First-principles data

Q: What does r²SCAN give for PaOs₃B (space group P6̄m2)?
A: The ΔEf is -0.15 eV atom⁻¹.

Task: estimate the r²SCAN result for Sr₄SnW₂O₁₂ (space group R3̄).
Answer: mean atomic volume 13.0 Å3/atom

Q: What does r²SCAN give for LiCuP₂N₄ (123) (space group I4̄) (remark: may be polar)?
A: The surface formation energy is 2.05 J m⁻².

Q: What does r²SCAN give for hexagonal perovskite BaNiO₃?
A: The ΔEf is -1.96 eV atom⁻¹.

Q: What does r²SCAN give for CsMgBe₃F₉ (303̄2) (space group P6̄c2)?
A: The surface formation energy is 0.65 J m⁻².

Task: estimate the LAK result for NaCaP (space group P6̄2m).
Answer: ΔEf -0.85 eV atom⁻¹

Task: estimate the r2SCAN+U result for Mn2Al4Si5O18 (space group Cccm).
Answer: ΔEf -3.08 eV atom⁻¹

Q: What does r²SCAN give for V₂GaSn (space group P4/mmm)?
A: The mean atomic volume is 16.7 Å3/atom.

Task: estimate the r²SCAN result for CoSe₂ (space group Pnma).
Answer: theoretical density 6.90 g/cm^3, cohesive energy per atom 3.57 eV atom⁻¹ and D(EF) 0.364 per eV per atom
In the lab, CoSe2 (Pa-3) shows a density of 7.1618 g/cm³ (300 K).

Task: estimate the r²SCAN result for YInW₂N₆ (space group P2₁/m).
Answer: theoretical density 8.00 g/cm^3, energy relative to competing phases 38 meV/atom and cohesive energy per atom 5.85 eV atom⁻¹

Q: What does r²SCAN give for Hf2Se3 (space group Cc)?
A: The ΔEf is -1.45 eV atom⁻¹.

Task: estimate the r²SCAN result for V₄CrRh (space group Cmmm) (remark: the magnetic order is undecided).
Answer: magnetization M 0.00 Bohr magnetons per atom

Task: estimate the r²SCAN result for RaMn2N2 (space group P-3m1).
Answer: ΔEf -0.44 eV atom⁻¹

Q: What does r2SCAN+rVV10 give for PdCrSe3 (space group Pm)?
A: The magnetization M is 0.01 Bohr magnetons per atom.

Q: What does r²SCAN give for Cr₂Ge (space group P3̄m1)?
A: The largest atomic magnetic moment is 3.05 Bohr magnetons, the saturation magnetization is 0.00 T and the FM stabilisation energy against the most favourable competing order is -388 meV per magnetic atom.

Task: estimate the r2SCAN+rVV10 result for SnS₂ (space group P4₂/nmc).
Answer: mean atomic volume 25.8 Å3/atom

Q: What does PBEsol+DMFT at 600 K with a fixed double counting, paramagnetic give for CoPd₅ZnS₂ (space group I4̄m2) (double counting: fixed, bands: pbesol, kelvin: 600)?
A: The band gap of the paramagnetic state from DMFT is 0.0 eV, the DMFT mass enhancement is 1.43, the electronic specific heat coefficient γ per formula unit from dynamical mean-field theory is 22.3 mJ/(mol K²), the maximum persistent local moment μ_loc (one Cartesian component, paramagnetic DMFT) is 0.69 Bohr magnetons and the largest single-axis instantaneous local moment from dynamical mean-field theory is 1.65 Bohr magnetons.

Q: What does r²SCAN give for berlinite (AlPO₄) (space group P3₁21)?
A: The bulk modulus K is 33 GPa.
Experimentally, it has a bulk modulus of 29.3 GPa (berlinite, single crystal, 298 K, adiabatic).

Task: estimate the HSE06 result for MgB₈H₆ (space group C2/m).
Answer: calculated min. direct gap 3.53 eV

Q: What does r2SCAN+U+rVV10 give for NiCoSnO5 (space group P-1)?
A: The mean atomic volume is 10.0 Å3/atom.

Task: estimate the r²SCAN result for NaSr11Ti8V4N24 (space group Cm).
Answer: theoretical density 4.66 g/cm^3, energy relative to competing phases 44 meV/atom, cohesive energy per atom 5.46 eV atom⁻¹ and D(EF) 0.05 per eV per atom

Q: What does r²SCAN give for Mg₂ZrB₄O₁₀ (space group Pc)?
A: The bulk modulus K is 189 GPa.

Q: What does PBEsol give for NbV₂In (210) (space group Fm3̄m)?
A: The surface formation energy is 2.38 J m⁻².

Task: estimate the r²SCAN result for Sr3GaO2 (space group C2/m) (remark: the magnetic order is undecided).
Answer: magnetization M 0.02 Bohr magnetons per atom

Task: estimate the r2SCAN+rVV10 result for BiMg₂Se₃F (space group P6̄m2).
Answer: mean atomic volume 20.4 Å3/atom

Task: estimate the r²SCAN result for Cu₂SiSeS₂ (space group Imm2).
Answer: calculated energy band gap 0.50 eV

Task: estimate the rev-vdW-DF2 result for PdSiS₃ (space group C2/m).
Answer: mean atomic volume 20.8 Å3/atom

Task: estimate the G0W0@HSE06 result for MgSn₂VO₆ (space group R3̄).
Answer: minimum spin-conserving direct band gap (HSE06+G0W0) 1.65 eV, splitting between majority- and minority-spin conduction band edges in HSE06-based G0W0 0.00 eV, QP energy gap Eg from HSE06-based G0W0 1.65 eV and exchange splitting of the valence band maximum from G0W0 on top of HSE06 0.00 eV

Task: estimate the r2SCAN+rVV10 result for BaSiF₆ (space group R3̄m).
Answer: ΔEf -3.89 eV atom⁻¹
Experimentally, it has a formation enthalpy of -2952 kJ/mol.

Q: What does r²SCAN give for Hf₃TiN₅ (space group Cmcm)?
A: The mean atomic volume is 11.3 Å3/atom.

Q: What does r2SCAN+rVV10 give for Hf2Si3 (space group Pmmn) (no spin)?
A: The mean atomic volume is 16.4 Å3/atom.

Q: What does r²SCAN give for LiAg₂VO₄ (space group Cmce)?
A: The magnetization M is 0.00 Bohr magnetons per atom.